ωB97X-D3(BJ) gives the gas-phase protolysis WH2Cp2 + PH3 → WH2(PH2)Cp + CpH an entropy change at 298 K and 1 bar from the separated reactants to the singlet activated complex of step 1 of 2 of -145.4 J/(mol K) and a ΔZPE‡ relative to separated reactants (singlet path, step 1 of 2) of 1.9 kJ mol⁻¹. ωB97X-D3(BJ) predicts that the exchange reaction MoF₅(g) + Al(N(CH₃)₂)3(g) → Mo(N(CH₃)₂)F₄(g) + Al(N(CH₃)₂)2F(g) has a transition-state entropy at 298 K and 1 bar (relative to the separated reactants, doublet path, step 2 of 2) of -217.7 J/(mol K) and a zero-point contribution to the transition-state enthalpy (relative to the separated reactants, doublet path, step 2 of 2) of 10.6 kJ/mol. ωB97X-D3(BJ) predicts that the gas-phase addition Mo((CH3)3CN)2Cl2 + BH3 → MoH(BH2NC(CH3)3)((CH3)3CN)Cl2 has an entropy change at 298 K and 1 bar from the separated reactants to the singlet activated complex of step 2 of 2 of -171.5 J/(mol K) and a ΔZPE‡ relative to separated reactants (singlet path, step 2 of 2) of 12.7 kJ mol⁻¹. ωB97X-D3(BJ) predicts that the gas-phase reaction Ru(C2H5)Cp(CO)2 + Si(OH)(OSiH3)3 → Ru(OSi(OSiH3)3)Cp(CO)2 + C2H6 (second reactant: a molecular model of a lone silanol; surface modeled: silica) has an entropy change at 298 K and 1 bar from the separated reactants to the singlet activated complex of step 1 of 2 of -213.3 J/(mol K) and a ΔZPE‡ relative to separated reactants (singlet path, step 1 of 2) of -7.8 kJ mol⁻¹.